With DD-PBE0 on HSE06 geometries, we obtain for a substitutional silver dopant in C [No. 227] (charge +1, spin 1, about C3v symmetry, nucleus: C with 3 C at 1.50 Å and 1 Ag at 1.90 Å, 3.03 Å from the atom with the most spin) an isotropic ¹³C hyperfine coupling constant of -4.50 MHz, a b(¹³C) (where A∥ = a + 2b) of -3.66 MHz and a Voronoi atomic spin population ρ of -0.051 electrons. With HSE06 hybrid DFT, we obtain for Be on Si's site next to N on C's site in 4H-SiC [P63mc] (4H polytype, charge 0, spin 1/2, on the hexagonal site of C and the hexagonal site of Si, about Cs symmetry, nucleus: C with 4 Si at 1.89 to 1.91 Å, 2.98 Å from the atom with the most spin, mean of 2 alike) an isotropic ¹³C hyperfine coupling constant of 11.2 MHz, a b(¹³C) (where A∥ = a + 2b) of 6.30 MHz, a Voronoi atomic spin population ρ of 0.056 electrons, a l = 0 projected spin population in the atom's PAW sphere of 0.003 electrons and a p-orbital spin population in the atom's PAW sphere of 0.034 electrons.